Calculated properties

Crystal & Symmetry & Case & Theory & Remark & Result \\
\hline
wurtzite GaN & - & lithium-vacancy pair (Li$_{Ga}$–V$_{N}$), charge 0, spin 1/2, about Cs symmetry, nucleus: N with 4 Ga at 1.91 to 1.98 Å, 1.91 Å from the atom with the most spin, mean of 2 alike & PBEsol on HSE06 geometries & this charge is never the stable one & a$_{iso}$(¹⁴N) 6.98 MHz; ¹⁴N anisotropic hyperfine constant b (A∥ = a + 2b) 1.97 MHz; ¹⁴N NQCC 0.52 MHz; Voronoi atomic spin population ρ 0.041 electrons \\
wurtzite AlN & P63mc & C on N's site next to Mg on Al's site, charge -1, spin 1/2, about C3v symmetry, nucleus: N with 3 Al at 1.84 to 1.86 Å and 1 Mg at 2.01 Å, 3.34 Å from the atom with the most spin, mean of 3 alike & HSE06 hybrid DFT & - & a$_{iso}$(¹⁴N) 3.13 MHz; ¹⁴N anisotropic hyperfine constant b (A∥ = a + 2b) 1.31 MHz; ¹⁴N NQCC -0.55 MHz; EFG asymmetry parameter η 0.40; Voronoi atomic spin population ρ 0.022 electrons; s contribution to the site's PAW-sphere spin magnetisation 0.001 electrons \\